Relaxed structures from a DFT study of these cases:
- an N vacancy with added 2 H near the interface of pseudomorphic Al0.25Ga0.75N on GaN(0001)
- an N vacancy near the interface of pseudomorphic Al0.25Ga0.75N on GaN(0001)

They can include metastable forms and reference structures, such as a clean host or a free molecule. Learned potentials proposed many of the starting structures, and made any amorphous part.

A periodic cell (Al20Ga140H2N159, charge +1), relaxed in HSE06:
321
Lattice="12.7344 0 0 0 11.0283 0 0 0 25.7721" pbc="T T T"
N 3.182 1.838 0.671
N 6.367 1.84 0.716
N 9.55 1.838 0.673
N 12.733 1.84 0.717
N 1.589 4.594 0.717
N 4.777 4.594 0.715
N 7.957 4.594 0.716
N 11.144 4.594 0.717
N -0.001 7.352 0.672
N 3.183 7.354 0.715
N 6.367 7.352 0.671
N 9.55 7.354 0.717
N 1.593 10.108 0.715
N 4.773 10.108 0.715
N 7.96 10.108 0.717
N 11.139 10.108 0.717
Ga 1.595 0.922 1.337
Ga 4.77 0.922 1.336
Ga 7.963 0.922 1.338
Ga 11.137 0.922 1.339
Ga 3.183 3.671 1.337
Ga 6.367 3.676 1.349
Ga 9.55 3.67 1.338
Ga 1.586 6.436 1.337
Ga 4.78 6.437 1.335
Ga 7.954 6.436 1.337
Ga 11.146 6.436 1.338
Ga -0.001 9.185 1.337
Ga 3.183 9.191 1.349
Ga 6.366 9.185 1.337
Ga -0.001 3.676 1.351
Ga 9.55 9.19 1.352
N 1.595 0.922 3.295
N 4.778 0.922 3.293
N 7.965 0.922 3.297
N 11.143 0.923 3.298
N 0.003 3.678 3.305
N 3.188 3.676 3.295
N 6.373 3.678 3.302
N 9.555 3.676 3.297
N 1.593 6.438 3.296
N 4.782 6.438 3.292
N 7.961 6.436 3.295
N 11.147 6.436 3.296
N 0.002 9.192 3.295
N 3.186 9.195 3.301
N 6.371 9.191 3.295
N 9.554 9.192 3.305
Ga 0.003 1.839 3.929
Ga 3.188 1.838 3.927
Ga 6.371 1.839 3.927
Ga 9.554 1.84 3.933
Ga 1.597 4.599 3.926
Ga 4.781 4.599 3.922
Ga 7.965 4.598 3.928
Ga 11.145 4.598 3.929
Ga 0.002 7.357 3.928
Ga 3.19 7.356 3.922
Ga 6.372 7.355 3.93
Ga 9.554 7.354 3.929
Ga 1.594 10.113 3.927
Ga 4.78 10.113 3.927
Ga 7.962 10.112 3.929
Ga 11.146 10.113 3.93
N 0.006 1.843 5.891
N 3.191 1.838 5.884
N 6.375 1.842 5.887
N 9.558 1.842 5.893
N 1.602 4.602 5.888
N 4.789 4.602 5.879
N 7.97 4.6 5.888
N 11.15 4.6 5.891
N 0.003 7.361 5.885
N 3.196 7.362 5.88
N 6.377 7.357 5.888
N 9.559 7.356 5.889
N 1.597 10.115 5.888
N 4.784 10.115 5.886
N 7.966 10.114 5.889
N 11.148 10.115 5.892
Ga 1.599 0.923 6.517
Ga 4.784 0.923 6.516
Ga 7.965 0.922 6.52
Ga 11.149 0.923 6.521
Ga 0.009 3.682 6.513
Ga 3.202 3.678 6.498
Ga 6.378 3.68 6.514
Ga 9.559 3.68 6.519
Ga 1.601 6.45 6.499
Ga 4.785 6.439 6.511
Ga 7.967 6.438 6.519
Ga 11.149 6.439 6.517
Ga 0.006 9.198 6.519
Ga 3.191 9.199 6.515
Ga 6.374 9.195 6.518
Ga 9.557 9.194 6.521
N 1.598 0.928 8.482
N 4.785 0.926 8.477
N 7.968 0.923 8.481
N 11.152 0.926 8.487
N 0.019 3.688 8.487
N 3.216 3.676 8.453
N 6.385 3.68 8.476
N 9.565 3.68 8.485
N 4.787 6.442 8.471
N 7.971 6.438 8.48
N 11.153 6.437 8.482
N 1.606 6.464 8.454
N 0.008 9.199 8.482
N 3.192 9.207 8.479
N 6.375 9.197 8.478
N 9.559 9.193 8.485
Ga 1.642 4.625 9.036
Ga 0.009 1.842 9.1
Ga 3.195 1.844 9.101
Ga 6.376 1.842 9.108
Ga 9.556 1.841 9.111
Ga 4.796 4.605 9.096
Ga 7.972 4.602 9.108
Ga 11.151 4.603 9.098
Ga 0.01 7.361 9.102
Ga 3.201 7.369 9.098
Ga 6.379 7.359 9.105
Ga 9.56 7.354 9.114
Ga 1.598 10.118 9.113
Ga 4.787 10.119 9.108
Ga 7.965 10.113 9.111
Ga 11.15 10.113 9.112
N 1.682 4.65 10.975
N 3.184 1.847 11.065
N 6.373 1.839 11.07
N 9.553 1.838 11.072
N 0.004 1.867 11.098
N 4.803 4.61 11.057
N 7.981 4.599 11.069
N 11.171 4.589 11.094
N 9.569 7.342 11.08
N 0.008 7.355 11.068
N 3.207 7.377 11.06
N 6.383 7.359 11.064
N 1.588 10.129 11.081
N 4.787 10.123 11.069
N 7.965 10.11 11.073
N 11.151 10.117 11.074
Ga 0.099 3.736 11.512
Ga 1.594 0.937 11.713
Ga 4.777 0.928 11.706
Ga 7.959 0.916 11.709
Ga 11.135 0.922 11.711
Ga 3.222 3.686 11.674
Ga 6.383 3.679 11.688
Ga 9.556 3.667 11.708
Ga 4.792 6.446 11.697
Ga 7.965 6.435 11.707
Ga 11.159 6.43 11.713
Ga 1.62 6.466 11.676
Ga 0.002 9.193 11.709
Ga 3.193 9.212 11.69
Ga 6.371 9.192 11.706
Ga 9.555 9.187 11.694
H 0.596 4.055 13.14
N 3.221 3.643 13.645
N 6.354 3.665 13.638
N 1.59 6.5 13.647
N 3.175 9.222 13.642
N 9.535 9.151 13.645
N 4.72 0.942 13.669
N 7.964 0.918 13.673
N 11.055 0.873 13.672
N 1.564 0.982 13.685
N 9.483 3.617 13.67
N 7.922 6.438 13.672
N 11.19 6.378 13.687
N 4.806 6.458 13.664
N 12.722 9.14 13.674
N 6.355 9.154 13.67
H 12.037 3.262 14.186
Ga 1.732 4.684 14.245
Al 3.167 1.847 14.278
Ga 6.348 1.833 14.289
Al 9.512 1.812 14.287
Ga 4.798 4.604 14.286
Ga 7.91 4.588 14.296
Al 0.004 7.336 14.281
Ga 9.537 7.33 14.297
Ga 3.207 7.393 14.286
Al 6.365 7.355 14.275
Ga 1.578 10.105 14.294
Ga 4.771 10.119 14.291
Ga 7.948 10.092 14.291
Ga 11.11 10.054 14.299
Ga 12.635 1.681 14.395
Ga 10.967 4.585 14.393
N 3.164 1.83 16.168
N 9.535 1.827 16.179
N 6.35 1.867 16.244
N 1.519 4.556 16.17
N 4.785 4.573 16.239
N 6.356 7.345 16.169
N 12.719 7.341 16.17
N 3.171 7.38 16.239
N 9.538 7.374 16.248
N 1.609 10.083 16.244
N 4.732 10.086 16.245
N 7.977 10.081 16.246
N 12.714 1.831 16.302
N 7.905 4.568 16.25
N 11.129 4.578 16.3
N 11.095 10.073 16.252
Ga 3.165 3.656 16.842
Al 12.704 3.657 16.845
Ga 1.568 6.431 16.842
Ga 1.6 0.903 16.879
Ga 4.755 0.916 16.855
Ga 7.943 0.91 16.858
Ga 11.095 0.893 16.891
Ga 9.506 3.646 16.89
Al 6.344 3.667 16.854
Ga 4.772 6.433 16.853
Ga 7.935 6.428 16.861
Ga 11.134 6.446 16.88
Al 3.173 9.183 16.85
Ga 6.353 9.174 16.855
Al 9.531 9.176 16.857
Ga 12.723 9.173 16.86
N 6.35 3.669 18.741
N 12.723 3.669 18.73
N 3.17 9.182 18.737
N 9.537 9.18 18.744
N 1.615 0.928 18.821
N 4.728 0.932 18.806
N 7.976 0.93 18.81
N 11.091 0.925 18.829
N 3.163 3.635 18.792
N 9.531 3.627 18.829
N 1.547 6.438 18.792
N 4.796 6.445 18.804
N 7.914 6.444 18.811
N 11.163 6.448 18.822
N 6.354 9.146 18.808
N 12.724 9.144 18.81
Al 3.173 1.834 19.417
Ga 6.353 1.839 19.421
Al 9.531 1.826 19.433
Ga 12.722 1.838 19.421
Ga 1.57 4.583 19.419
Ga 4.766 4.586 19.414
Ga 7.932 4.586 19.428
Ga 11.137 4.583 19.421
Al 6.354 7.346 19.417
Al 12.726 7.344 19.419
Ga 3.172 7.352 19.413
Ga 9.535 7.353 19.428
Ga 1.589 10.094 19.425
Ga 4.756 10.099 19.417
Ga 7.952 10.097 19.421
Ga 11.123 10.09 19.429
N 3.175 1.836 21.302
N 9.54 1.831 21.313
N 6.357 7.347 21.302
N 12.729 7.346 21.303
N 6.357 1.87 21.373
N 12.725 1.871 21.372
N 1.55 4.571 21.369
N 4.796 4.571 21.367
N 7.915 4.572 21.377
N 11.166 4.57 21.372
N 3.173 7.383 21.367
N 9.541 7.384 21.378
N 1.615 10.085 21.375
N 4.733 10.086 21.37
N 7.982 10.085 21.374
N 11.102 10.082 21.378
Ga 1.591 0.92 21.979
Ga 4.758 0.919 21.979
Ga 7.955 0.917 21.985
Ga 11.126 0.917 21.983
Ga 3.174 3.663 21.981
Al 6.356 3.671 21.981
Ga 9.541 3.663 21.983
Al 12.725 3.671 21.982
Ga 1.577 6.432 21.981
Ga 4.774 6.433 21.977
Ga 7.941 6.433 21.983
Ga 11.143 6.432 21.98
Al 3.176 9.184 21.979
Ga 6.357 9.177 21.98
Al 9.541 9.185 21.985
Ga 12.727 9.175 21.983
N 1.621 0.937 23.932
N 4.735 0.936 23.932
N 7.987 0.936 23.936
N 11.104 0.936 23.935
N 3.178 3.634 23.933
N 9.545 3.634 23.935
N 6.361 3.673 23.871
N 12.729 3.673 23.871
N 1.553 6.449 23.933
N 4.804 6.45 23.931
N 7.919 6.45 23.935
N 11.172 6.45 23.933
N 6.362 9.148 23.933
N 12.729 9.147 23.935
N 3.179 9.187 23.869
N 9.545 9.188 23.874
Al 3.179 1.836 24.545
Ga 6.362 1.841 24.537
Al 9.546 1.835 24.547
Ga 12.73 1.841 24.537
Ga 1.582 4.59 24.537
Ga 4.775 4.59 24.536
Ga 7.949 4.59 24.537
Ga 11.142 4.59 24.538
Al 12.73 7.349 24.547
Ga 3.179 7.355 24.536
Al 6.362 7.35 24.545
Ga 9.546 7.354 24.537
Ga 1.592 10.104 24.535
Ga 4.766 10.104 24.535
Ga 7.958 10.104 24.538
Ga 11.133 10.104 24.538

A periodic cell (Al20Ga140H2N159, net moment 1 μB), relaxed in HSE06:
321
Lattice="12.7344 0 0 0 11.0283 0 0 0 25.7721" pbc="T T T"
N 3.182 1.837 0.667
N 6.366 1.839 0.713
N 9.548 1.837 0.669
N 12.732 1.839 0.712
N 1.588 4.593 0.712
N 4.776 4.593 0.712
N 7.956 4.593 0.713
N 11.143 4.593 0.712
N 3.182 7.354 0.712
N 6.366 7.352 0.669
N 9.549 7.353 0.713
N 12.732 7.351 0.668
N 1.592 10.107 0.711
N 4.772 10.107 0.712
N 7.959 10.107 0.714
N 11.138 10.107 0.714
Ga 1.595 0.921 1.333
Ga 4.77 0.921 1.334
Ga 7.962 0.921 1.336
Ga 11.135 0.921 1.335
Ga 3.183 3.67 1.333
Ga 6.367 3.675 1.348
Ga 9.549 3.67 1.335
Ga 12.732 3.675 1.347
Ga 1.585 6.435 1.333
Ga 4.779 6.436 1.333
Ga 7.953 6.435 1.336
Ga 11.145 6.435 1.334
Ga 3.183 9.19 1.346
Ga 6.365 9.184 1.336
Ga 9.548 9.189 1.349
Ga 12.732 9.184 1.333
N 1.594 0.919 3.289
N 4.777 0.919 3.289
N 7.962 0.919 3.293
N 11.14 0.919 3.292
N 0.001 3.675 3.299
N 3.187 3.674 3.29
N 6.371 3.675 3.299
N 9.552 3.673 3.292
N 1.591 6.435 3.29
N 4.781 6.434 3.289
N 7.959 6.433 3.293
N 11.144 6.433 3.29
N 0 9.188 3.289
N 3.186 9.191 3.297
N 6.369 9.187 3.293
N 9.551 9.188 3.301
Ga 0.001 1.835 3.925
Ga 3.187 1.836 3.924
Ga 6.369 1.836 3.929
Ga 9.551 1.838 3.931
Ga 1.595 4.595 3.924
Ga 4.78 4.596 3.923
Ga 7.963 4.595 3.93
Ga 11.143 4.595 3.927
Ga 9.552 7.349 3.93
Ga -0.001 7.352 3.927
Ga 3.188 7.352 3.922
Ga 6.37 7.352 3.932
Ga 1.592 10.108 3.924
Ga 4.779 10.11 3.928
Ga 7.96 10.109 3.93
Ga 11.144 10.108 3.926
N 0.003 1.834 5.883
N 3.19 1.834 5.876
N 6.372 1.838 5.886
N 9.552 1.839 5.886
N 1.6 4.596 5.88
N 4.787 4.597 5.877
N 7.967 4.594 5.887
N 11.147 4.594 5.884
N 9.556 7.349 5.887
N 0 7.353 5.88
N 3.194 7.355 5.876
N 6.374 7.352 5.887
N 1.595 10.106 5.879
N 4.782 10.11 5.884
N 7.963 10.109 5.887
N 11.145 10.106 5.882
Ga 1.6 0.915 6.51
Ga 4.781 0.919 6.521
Ga 7.962 0.918 6.524
Ga 11.142 0.915 6.513
Ga 0.006 3.675 6.511
Ga 3.198 3.672 6.502
Ga 6.375 3.676 6.522
Ga 9.558 3.676 6.525
Ga 1.598 6.442 6.501
Ga 4.782 6.433 6.517
Ga 7.964 6.431 6.524
Ga 11.147 6.43 6.521
Ga 0.003 9.19 6.517
Ga 3.189 9.192 6.517
Ga 6.371 9.19 6.522
Ga 9.553 9.187 6.522
N 3.21 3.67 8.449
N 1.602 6.454 8.448
N 1.605 0.913 8.463
N 4.781 0.922 8.477
N 7.963 0.918 8.48
N 11.137 0.911 8.466
N 0.016 3.672 8.472
N 6.381 3.676 8.48
N 9.565 3.676 8.485
N 4.784 6.433 8.472
N 7.966 6.429 8.48
N 11.15 6.425 8.481
N 0.004 9.191 8.473
N 3.191 9.197 8.475
N 6.371 9.191 8.478
N 9.553 9.183 8.48
Ga 1.63 4.613 9.047
Ga 0.004 1.817 9.076
Ga 3.188 1.842 9.108
Ga 6.372 1.838 9.117
Ga 9.555 1.837 9.117
Ga 4.787 4.596 9.111
Ga 7.972 4.594 9.122
Ga 11.159 4.589 9.117
Ga 9.557 7.344 9.117
Ga 0.007 7.352 9.105
Ga 3.195 7.358 9.104
Ga 6.375 7.352 9.112
Ga 1.596 10.109 9.113
Ga 4.782 10.114 9.114
Ga 7.962 10.108 9.116
Ga 11.145 10.103 9.111
N 12.73 1.797 11.028
N 1.661 4.639 10.971
N 3.176 1.848 11.067
N 6.367 1.838 11.074
N 9.551 1.838 11.072
N 4.791 4.601 11.069
N 7.983 4.591 11.079
N 11.188 4.572 11.101
N 0.004 7.35 11.06
N 9.562 7.332 11.074
N 3.202 7.366 11.058
N 6.377 7.355 11.067
N 1.589 10.11 11.073
N 4.782 10.121 11.071
N 7.96 10.109 11.074
N 11.142 10.095 11.065
Ga 0.102 3.651 11.554
Ga 1.587 0.922 11.707
Ga 4.768 0.931 11.712
Ga 7.958 0.919 11.715
Ga 11.13 0.902 11.703
Ga 3.191 3.692 11.707
Ga 6.378 3.679 11.701
Ga 9.573 3.67 11.736
Ga 1.609 6.449 11.682
Ga 4.785 6.44 11.706
Ga 7.961 6.429 11.715
Ga 11.16 6.421 11.719
Ga -0.001 9.183 11.71
Ga 3.189 9.2 11.695
Ga 6.367 9.192 11.712
Ga 9.549 9.176 11.698
H 0.661 3.772 13.098
N 6.352 3.68 13.649
N 1.588 6.521 13.641
N 3.181 9.22 13.644
N 9.516 9.159 13.646
N 11.034 0.841 13.659
N 7.964 0.939 13.676
N 1.577 0.956 13.676
N 4.717 0.956 13.673
N 3.173 3.673 13.675
N 9.529 3.651 13.693
N 7.912 6.444 13.676
N 11.162 6.443 13.678
N 4.804 6.463 13.669
N 12.721 9.146 13.674
N 6.352 9.163 13.674
H 12.01 3.211 14.091
Ga 12.632 1.699 14.323
Ga 6.346 1.847 14.29
Al 9.53 1.834 14.28
Al 3.151 1.867 14.276
Ga 4.768 4.606 14.29
Ga 7.936 4.592 14.297
Ga 1.571 4.688 14.281
Al -0.001 7.34 14.278
Ga 9.527 7.339 14.296
Ga 3.198 7.387 14.285
Al 6.36 7.359 14.277
Ga 11.103 10.048 14.294
Ga 1.579 10.104 14.29
Ga 4.765 10.13 14.29
Ga 7.946 10.109 14.29
Ga 11.112 4.619 14.4
N 3.167 1.841 16.172
N 9.537 1.837 16.179
N 6.352 1.875 16.249
N 1.551 4.577 16.249
N 4.793 4.582 16.248
N 12.722 7.35 16.176
N 3.174 7.391 16.245
N 6.356 7.355 16.174
N 1.61 10.091 16.247
N 4.734 10.096 16.247
N 7.976 10.092 16.248
N 12.719 1.849 16.267
N 7.907 4.577 16.255
N 11.125 4.593 16.335
N 9.535 7.386 16.254
N 11.095 10.08 16.253
Al 12.714 3.675 16.839
Al 3.174 9.192 16.848
Ga 1.592 0.919 16.861
Ga 4.753 0.927 16.851
Ga 7.949 0.922 16.852
Ga 11.109 0.91 16.868
Ga 3.173 3.67 16.851
Al 6.348 3.678 16.851
Ga 9.514 3.66 16.881
Ga 1.574 6.441 16.855
Ga 4.771 6.44 16.852
Ga 7.937 6.435 16.858
Ga 11.134 6.455 16.882
Ga 6.354 9.184 16.852
Al 9.532 9.186 16.854
Ga 12.723 9.18 16.854
N 6.353 3.676 18.744
N 12.725 3.672 18.738
N 3.173 9.19 18.74
N 9.537 9.189 18.746
N 1.616 0.936 18.815
N 4.731 0.938 18.809
N 7.978 0.936 18.811
N 11.095 0.933 18.82
N 3.173 3.637 18.81
N 9.53 3.632 18.832
N 1.549 6.453 18.811
N 4.797 6.452 18.809
N 7.915 6.451 18.815
N 11.164 6.46 18.832
N 6.355 9.152 18.809
N 12.725 9.153 18.812
Al 3.174 1.838 19.414
Ga 6.355 1.846 19.415
Al 9.535 1.833 19.424
Ga 12.723 1.844 19.414
Ga 1.573 4.589 19.411
Ga 4.769 4.592 19.415
Ga 7.935 4.591 19.423
Ga 11.138 4.589 19.411
Ga 3.174 7.36 19.414
Al 6.356 7.353 19.414
Ga 9.536 7.361 19.424
Al 12.727 7.354 19.421
Ga 1.589 10.104 19.416
Ga 4.758 10.106 19.413
Ga 7.952 10.105 19.416
Ga 11.124 10.1 19.419
N 3.176 1.838 21.303
N 9.541 1.834 21.31
N 6.358 7.352 21.303
N 12.728 7.353 21.308
N 6.358 1.875 21.372
N 12.726 1.874 21.372
N 1.551 4.576 21.37
N 4.799 4.577 21.372
N 7.916 4.577 21.378
N 11.167 4.575 21.371
N 3.176 7.389 21.372
N 9.54 7.389 21.379
N 1.616 10.09 21.373
N 4.735 10.09 21.371
N 7.982 10.09 21.373
N 11.102 10.088 21.375
Ga 1.591 0.923 21.974
Ga 4.76 0.923 21.975
Ga 7.956 0.922 21.978
Ga 11.127 0.921 21.977
Ga 3.175 3.667 21.974
Al 6.357 3.675 21.978
Ga 9.543 3.667 21.975
Al 12.726 3.675 21.974
Ga 1.578 6.436 21.975
Ga 4.775 6.437 21.975
Ga 7.941 6.437 21.979
Ga 11.142 6.436 21.974
Al 3.176 9.19 21.976
Ga 6.358 9.181 21.975
Al 9.542 9.19 21.979
Ga 12.727 9.181 21.978
N 1.621 0.938 23.93
N 4.736 0.938 23.931
N 7.987 0.938 23.933
N 11.103 0.938 23.932
N 3.178 3.636 23.93
N 9.545 3.636 23.931
N 6.361 3.675 23.87
N 12.729 3.675 23.868
N 1.553 6.452 23.931
N 4.805 6.452 23.931
N 7.919 6.452 23.933
N 11.171 6.452 23.931
N 6.362 9.15 23.931
N 3.179 9.189 23.868
N 9.545 9.19 23.871
N 12.729 9.15 23.933
Al 3.179 1.837 24.54
Ga 6.362 1.842 24.533
Al 9.546 1.837 24.542
Ga 12.729 1.842 24.532
Ga 1.582 4.591 24.532
Ga 4.775 4.592 24.532
Ga 7.949 4.591 24.532
Ga 11.142 4.591 24.532
Ga 3.179 7.356 24.532
Al 6.362 7.352 24.542
Ga 9.546 7.356 24.533
Al 12.73 7.351 24.541
Ga 1.592 10.106 24.531
Ga 4.766 10.106 24.532
Ga 7.958 10.106 24.534
Ga 11.133 10.106 24.534

A periodic cell (Al20Ga140H2N159, charge -1), relaxed in HSE06:
321
Lattice="12.7344 0 0 0 11.0283 0 0 0 25.7721" pbc="T T T"
N -0.001 1.839 0.706
N 3.183 1.837 0.661
N 6.367 1.839 0.709
N 9.55 1.837 0.663
N 1.589 4.593 0.706
N 4.777 4.593 0.708
N 7.957 4.593 0.708
N 11.144 4.593 0.706
N -0.001 7.351 0.661
N 3.183 7.353 0.707
N 6.367 7.351 0.665
N 9.55 7.353 0.708
N 1.593 10.107 0.706
N 4.773 10.107 0.706
N 7.961 10.107 0.71
N 11.14 10.107 0.709
Ga 1.596 0.92 1.33
Ga 4.77 0.921 1.331
Ga 7.964 0.921 1.333
Ga 11.137 0.921 1.333
Ga -0.001 3.675 1.344
Ga 3.183 3.67 1.331
Ga 6.368 3.675 1.346
Ga 9.551 3.67 1.332
Ga 1.586 6.435 1.331
Ga 4.78 6.435 1.332
Ga 7.955 6.434 1.334
Ga 11.147 6.434 1.332
Ga -0.001 9.183 1.331
Ga 3.183 9.189 1.343
Ga 6.367 9.184 1.333
Ga 9.551 9.188 1.347
N 1.597 0.916 3.285
N 4.779 0.917 3.286
N 7.966 0.917 3.289
N 11.143 0.917 3.289
N 0.004 3.672 3.294
N 3.188 3.671 3.286
N 6.374 3.673 3.297
N 9.556 3.671 3.288
N 1.593 6.431 3.287
N 4.782 6.431 3.287
N 7.963 6.43 3.291
N 11.148 6.429 3.287
N 0.003 9.183 3.287
N 3.188 9.187 3.293
N 6.372 9.185 3.288
N 9.554 9.185 3.298
Ga 0.004 1.833 3.928
Ga 3.188 1.834 3.927
Ga 6.373 1.833 3.929
Ga 9.556 1.837 3.936
Ga 1.597 4.592 3.927
Ga 4.781 4.592 3.926
Ga 7.968 4.591 3.934
Ga 11.147 4.592 3.931
Ga 0.002 7.347 3.933
Ga 3.188 7.348 3.926
Ga 6.373 7.349 3.932
Ga 9.557 7.345 3.934
Ga 1.594 10.105 3.925
Ga 4.781 10.106 3.927
Ga 7.963 10.106 3.93
Ga 11.147 10.105 3.929
N 0.008 1.831 5.879
N 3.194 1.831 5.876
N 6.377 1.832 5.882
N 9.559 1.838 5.888
N 1.602 4.589 5.878
N 4.788 4.59 5.878
N 7.975 4.588 5.888
N 11.153 4.588 5.882
N 0.003 7.343 5.885
N 3.193 7.346 5.877
N 6.378 7.347 5.883
N 9.563 7.342 5.888
N 1.598 10.1 5.876
N 4.785 10.104 5.88
N 7.968 10.105 5.883
N 11.15 10.102 5.881
Ga 1.602 0.91 6.517
Ga 4.785 0.914 6.522
Ga 7.969 0.915 6.527
Ga 11.15 0.912 6.523
Ga 0.009 3.669 6.526
Ga 3.196 3.669 6.516
Ga 6.38 3.671 6.525
Ga 9.57 3.674 6.543
Ga 1.6 6.428 6.52
Ga 4.785 6.427 6.52
Ga 7.969 6.427 6.527
Ga 11.152 6.417 6.541
Ga 0.007 9.182 6.523
Ga 3.192 9.185 6.52
Ga 6.376 9.186 6.524
Ga 9.559 9.181 6.526
N 1.609 0.905 8.462
N 4.79 0.913 8.472
N 7.972 0.914 8.478
N 11.148 0.907 8.469
N 0.021 3.663 8.473
N 3.206 3.666 8.46
N 6.387 3.671 8.477
N 9.583 3.676 8.499
N 1.602 6.431 8.465
N 4.788 6.427 8.469
N 7.969 6.426 8.477
N 11.155 6.404 8.498
N 0.009 9.178 8.472
N 3.196 9.185 8.471
N 6.378 9.185 8.474
N 9.559 9.176 8.478
Ga 0.015 1.822 9.111
Ga 3.194 1.831 9.11
Ga 6.38 1.832 9.119
Ga 9.566 1.834 9.125
Ga 1.613 4.588 9.107
Ga 4.789 4.59 9.113
Ga 7.981 4.59 9.126
Ga 0.009 7.34 9.122
Ga 3.195 7.345 9.11
Ga 6.378 7.347 9.115
Ga 9.564 7.335 9.125
Ga 1.599 10.1 9.115
Ga 4.786 10.105 9.116
Ga 7.969 10.104 9.119
Ga 11.153 10.098 9.115
Ga 11.191 4.567 9.189
N 0.017 1.78 11.034
N 1.651 4.606 11.029
N 3.194 1.83 11.058
N 6.379 1.834 11.072
N 9.561 1.837 11.073
N 4.801 4.596 11.063
N 7.985 4.594 11.075
N 0.003 7.337 11.068
N 9.56 7.331 11.073
N 3.205 7.353 11.056
N 6.377 7.354 11.065
N 1.599 10.087 11.065
N 4.787 10.112 11.068
N 7.964 10.109 11.072
N 11.147 10.085 11.062
N 11.23 4.544 11.166
Ga 1.603 0.899 11.706
Ga 4.781 0.922 11.711
Ga 7.974 0.923 11.719
Ga 11.152 0.9 11.7
Ga 3.206 3.673 11.704
Ga 6.385 3.676 11.701
Ga 9.583 3.677 11.74
Ga 1.609 6.43 11.695
Ga 4.786 6.432 11.707
Ga 7.962 6.43 11.718
Ga 11.154 6.405 11.739
Ga 0.004 9.17 11.715
Ga 3.194 9.184 11.699
Ga 6.373 9.19 11.713
Ga 9.555 9.177 11.701
Ga 0.169 3.579 11.886
N 11.077 0.871 13.646
N 6.336 3.684 13.646
N 1.597 6.505 13.641
N 3.192 9.202 13.645
N 9.515 9.205 13.645
N 1.627 0.904 13.664
N 4.742 0.947 13.67
N 7.983 0.959 13.678
N 3.201 3.646 13.661
N 9.457 3.678 13.684
N 4.804 6.46 13.668
N 7.893 6.466 13.678
N 11.088 6.512 13.682
N 12.725 9.135 13.674
N 6.358 9.172 13.674
Ga 12.708 1.867 14.193
H 11.717 3.179 14.241
Ga 1.54 4.593 14.184
H 12.646 4.809 14.243
Al 3.167 1.844 14.262
Ga 6.359 1.855 14.287
Al 9.567 1.864 14.27
Ga 4.758 4.606 14.288
Ga 7.897 4.613 14.296
Al 12.718 7.317 14.267
Ga 3.187 7.37 14.279
Al 6.348 7.37 14.276
Ga 9.498 7.391 14.295
Ga 1.583 10.093 14.283
Ga 4.765 10.125 14.286
Ga 7.948 10.136 14.286
Ga 11.128 10.085 14.279
Ga 10.998 4.676 14.431
N 3.176 1.839 16.162
N 0.004 1.88 16.216
N 6.354 1.884 16.25
N 9.541 1.854 16.174
N 1.548 4.565 16.212
N 4.785 4.587 16.249
N 12.713 7.349 16.172
N 3.169 7.392 16.243
N 6.347 7.365 16.175
N 1.61 10.09 16.245
N 4.732 10.099 16.247
N 7.972 10.108 16.248
N 11.098 10.094 16.245
N 7.889 4.592 16.26
N 9.517 7.412 16.26
N 11.084 4.626 16.378
Ga 1.583 0.932 16.825
Ga 4.754 0.931 16.842
Ga 7.957 0.937 16.843
Ga 11.138 0.938 16.82
Ga 3.155 3.672 16.827
Al 6.338 3.686 16.849
Al 12.698 3.692 16.809
Ga 1.567 6.422 16.818
Ga 4.763 6.444 16.845
Al 3.169 9.193 16.839
Ga 6.353 9.194 16.846
Al 9.532 9.21 16.847
Ga 12.723 9.182 16.836
Ga 9.496 3.672 16.887
Ga 7.929 6.449 16.856
Ga 11.117 6.479 16.886
N 6.347 3.682 18.745
N 12.717 3.682 18.724
N 3.172 9.194 18.736
N 9.535 9.203 18.744
N 1.613 0.943 18.797
N 4.731 0.943 18.805
N 7.977 0.945 18.808
N 11.099 0.946 18.795
N 3.167 3.642 18.799
N 9.517 3.639 18.841
N 1.544 6.454 18.794
N 4.793 6.458 18.808
N 7.91 6.46 18.818
N 11.157 6.477 18.84
N 6.354 9.159 18.809
N 12.723 9.159 18.803
Al 3.169 1.844 19.397
Al 9.539 1.838 19.411
Ga 6.354 1.851 19.406
Ga 12.723 1.855 19.391
Ga 1.567 4.594 19.392
Ga 4.76 4.596 19.404
Ga 7.928 4.599 19.421
Ga 11.132 4.599 19.393
Ga 3.166 7.362 19.398
Al 6.351 7.359 19.409
Ga 9.531 7.375 19.42
Al 12.727 7.361 19.408
Ga 1.586 10.114 19.397
Ga 4.755 10.111 19.404
Ga 7.951 10.115 19.408
Ga 11.127 10.116 19.399
N 3.174 1.842 21.293
N 9.542 1.837 21.303
N 6.355 7.357 21.301
N 12.729 7.358 21.301
N 6.357 1.879 21.369
N 12.725 1.879 21.36
N 1.548 4.58 21.361
N 4.795 4.58 21.367
N 7.912 4.583 21.379
N 11.165 4.581 21.363
N 3.173 7.393 21.363
N 9.537 7.397 21.379
N 1.615 10.095 21.363
N 4.733 10.095 21.367
N 7.98 10.095 21.37
N 11.102 10.095 21.365
Ga 1.589 0.928 21.961
Ga 4.757 0.927 21.965
Ga 7.957 0.927 21.97
Ga 11.129 0.926 21.965
Ga 3.171 3.671 21.962
Al 6.354 3.68 21.972
Ga 9.542 3.671 21.963
Al 12.724 3.68 21.962
Ga 1.576 6.439 21.965
Ga 4.771 6.441 21.966
Ga 7.939 6.443 21.973
Ga 11.142 6.441 21.962
Al 3.173 9.193 21.965
Ga 6.357 9.186 21.968
Al 9.542 9.197 21.971
Ga 12.726 9.187 21.965
N 1.621 0.941 23.922
N 4.735 0.94 23.925
N 7.987 0.941 23.929
N 11.104 0.94 23.925
N 3.177 3.638 23.924
N 9.545 3.638 23.925
N 6.36 3.677 23.866
N 12.729 3.677 23.86
N 1.553 6.453 23.925
N 4.804 6.455 23.926
N 7.918 6.455 23.931
N 11.172 6.455 23.924
N 3.178 9.191 23.861
N 6.362 9.152 23.928
N 9.546 9.194 23.866
N 12.729 9.153 23.925
Al 3.178 1.839 24.533
Ga 6.362 1.844 24.527
Al 9.547 1.84 24.535
Ga 12.73 1.845 24.524
Ga 1.581 4.593 24.524
Ga 4.773 4.594 24.526
Ga 7.95 4.593 24.526
Ga 11.142 4.594 24.523
Ga 3.178 7.358 24.525
Al 6.362 7.354 24.538
Ga 9.547 7.359 24.526
Al 12.729 7.353 24.533
Ga 1.591 10.109 24.524
Ga 4.765 10.108 24.525
Ga 7.958 10.108 24.528
Ga 11.134 10.109 24.527
